Compound & Symmetry & System & Method & Remark & Energy of formation [eV per atom] \\
\hline
Li$_{18}$Sn$_5$Si$_3$ & #156 & - & DFT (r2SCAN) & doubtful: it includes the strain energy of another functional's geometry & -0.3 \\
tin carbide (SnC) & #186 & started as P63mc (form 2) & DFT (PBE) & - & 0.8 \\
ZrMoC$_2$ & #123 & - & DFT (PBE) & doubtful: it includes the strain energy of another functional's geometry & -0.4 \\
CdCuO$_2$ & #123 & - & SevenNet-l3i5 (machine-learned potential) & - & -0.7 \\
Y2ScInN4 & P2/m & - & DFT (LDA) & - & -1.8 \\
BaNbMnAs2 & I-4m2 & - & MS2 & doubtful: it includes the strain energy of another functional's geometry & -0.7 \\
VSn$_4$S$_9$Se & #156 & - & DFT (r2SCAN) & doubtful: it includes the strain energy of another functional's geometry & -0.6 \\
Cd$_3$BeSe$_2$Te$_2$ & #156 & - & DFT (PBE) & - & -0.5 \\